First-principles data

| Compound | Case | Theory | Remark | Transition-state energy with respect to the separated neutral site and free H atom [eV] |
|---|---|---|---|---|
| oxygen vacancy near the GeO2/Ge(001) interface | 5.1 Å into the amorphous GeO2 from interface 2, total charge 0, reaction: Ge-Ge + a free H atom → Ge• + H-Ge, or a bridge of H | DFT (r2SCAN) | one path at one site in one model; a doubtful saddle; may include a change elsewhere in the stack; no saddle lies above both ends; not checked against measurements | -0.12 |